First-principles data

Formula & System & Method & Remark & Result \\
\hline
Si(111), with one H on each top Si atom & etch step (*Si)SiHF2 + H2O(g) → *SiH + SiHF2(OH)(g) (H2O breaking the last Si-Si back bond), 1.15 nm² cell & transition-state theory on HSE06-D3(BJ)//r2SCAN+rVV10 with a ωB97M-V cluster correction & r2SCAN+rVV10 missed its lab check on barriers & log10 reaction rate (s⁻¹ per free site, from gas, 1 Torr, 25 °C) -17.1; log10 reaction rate (s⁻¹ per free site, from gas, 1 Torr, 250 °C) -8.8; log10 reaction rate (s⁻¹ per free site, from gas, 1 Torr, 600 °C) -4.3; log₁₀ of the surface reaction rate constant k (s⁻¹) from the adsorbed state at 25 °C -10.9; log₁₀ of the surface reaction rate constant k (s⁻¹) from the adsorbed state at 250 °C -1.7 \\
α-cristobalite SiO2(101) at a hydroxyl coverage of 4.9 nm⁻² (one OH per silanol Si) & reaction O-WF5* + H → O-WF4* + HF (ligand's removal by a hydrogen atom; following O-H* + WF6 → O-WF5* + HF; the grafted W is bonded to one O of the surface), cell area 1.63 nm² & transition-state theory on HSE06-D3(BJ)//r2SCAN+rVV10 with a ωB97M-V cluster correction & not checked against measurements & log10 reaction rate (s⁻¹ per free site, from the gas, 1 Torr, 100 °C) -3.6; log10 reaction rate (s⁻¹ per free site, from the gas, 1 Torr, 200 °C) -1.7; log10 reaction rate (s⁻¹ per free site, from the gas, 1 Torr, 300 °C) -0.4; log10 reaction rate (s⁻¹ per free site, from the gas, 1 Torr, 400 °C) 0.5 \\
Si0.5Ge0.5(100) 2×1 with a single Cl bonded to each dimer atom & etch step (*Ge)(*GeCl)(*Si)SiCl + HCl(g) → (*GeCl)(*Si)SiCl2 + *GeH (HCl breaking the Si-Ge back bond), 1.22 nm² supercell & transition-state theory on rev-vdW-DF2//r2SCAN+rVV10 & r2SCAN+rVV10 missed its lab check on barriers; one random arrangement of the alloy & log10 of the rate per empty site in s⁻¹ for gas-phase reactant at 1 Torr crossing the barrier at 25 °C -19.8; log10 of the rate per empty site in s⁻¹ for gas-phase reactant at 1 Torr crossing the barrier at 250 °C -10.1; log10 of the rate per empty site in s⁻¹ for gas-phase reactant at 1 Torr crossing the barrier at 600 °C -4.8; log10 k (k in s⁻¹) at 25 °C, starting from the adsorbed state -13.0 \\
slab of Ge(110) whose top-layer atoms are each capped with one H & etch step (*Ge)(*GeH)2GeF + HF(g) → (*Ge)(*GeH)GeF2 + *GeH2 (HF breaking the Ge-Ge chain bond), cell area 1.36 nm² & transition-state theory on rev-vdW-DF2//r2SCAN+rVV10 & r2SCAN+rVV10 missed its lab check on barriers & log10 reaction rate (s⁻¹ per free site, from gas, 1 Torr, 25 °C) -20.9; log10 reaction rate (s⁻¹ per free site, from gas, 1 Torr, 250 °C) -10.6; log10 reaction rate (s⁻¹ per free site, from gas, 1 Torr, 600 °C) -5.0; log₁₀ of the surface reaction rate constant k (s⁻¹) from the adsorbed state at 25 °C -18.1; log₁₀ of the surface reaction rate constant k (s⁻¹) from the adsorbed state at 250 °C -5.2; log₁₀ of the surface reaction rate constant k (s⁻¹) from the adsorbed state at 600 °C 1.8 \\
beta-Si3N4 (0001) surface bearing 6.0 NH2 and 6.0 NH per nm² & etch step (*N)2SiF2 + NH3(g) → (*N)SiF2(NH2) + *NH (NH3 breaking the Si-N back bond; once the site has reacted with 1 HF; the site also has a dative bond to *NH2), 1.50 nm² supercell & transition-state theory on ωB97M-V//r2SCAN+rVV10 & r2SCAN+rVV10 missed its lab check on barriers & log10 of the rate per empty site in s⁻¹ for gas-phase reactant at 1 Torr crossing the barrier at 25 °C -18.9; log10 of the rate per empty site in s⁻¹ for gas-phase reactant at 1 Torr crossing the barrier at 250 °C -10.1; log10 of the rate per empty site in s⁻¹ for gas-phase reactant at 1 Torr crossing the barrier at 600 °C -5.4; log10 k (k in s⁻¹) at 25 °C, starting from the adsorbed state -15.2; log10 k (k in s⁻¹) at 250 °C, starting from the adsorbed state -3.9; log10 k (k in s⁻¹) at 600 °C, starting from the adsorbed state 2.1 \\